## grain-boundary diffusion of Al along the Σ11 (113)[11̄0] symmetric tilt boundary of fcc Rh
r2SCAN results
remark: this method missed its lab check
segregation energy from its most stable site in bulk Rh (negative if bound): -0.10 eV

## Be diffusion along the coincidence interface of Rh(111) with Ti-terminated TiN(111), matched at 16:13 surface cells, rotated by 13.9°, TiN strained by -0.4% and -0.4%
r2SCAN results
remark: this method missed its lab check; an idealized interface; metastable, as the host can rebuild around the defect
segregation energy from its most stable site in bulk Rh (negative if bound): -0.05 eV